Simulation summary

| Crystal | Symmetry | System | Functional | Remark | Seebeck coefficient α for a doping density of 1e+18/cm³ at room temperature [μV K⁻¹] | Seebeck coefficient α for a doping density of 1e+19/cm³ at room temperature [μV K⁻¹] | Seebeck coefficient α for a doping density of 1e+20/cm³ at room temperature [μV K⁻¹] |
|---|---|---|---|---|---|---|---|
| Ag2HgGeTe3Se | Cm | electrons | r2SCAN + SOC | The undoped crystal's own electrons and holes change the coefficient by 10 μV/K or more up to 10¹⁸ per cm³ at 300 K, up to 10¹⁹ at 600 K and up to 10¹⁹ at 900 K, and the second set's often at heavier doping and lower temperature too. Those values hang on the gap, and on giving electrons and holes the same relaxation time. r2SCAN usually makes a gap too narrow. HSE06 gives these bands a gap of 0.38 eV | -198 | -141 | -65 |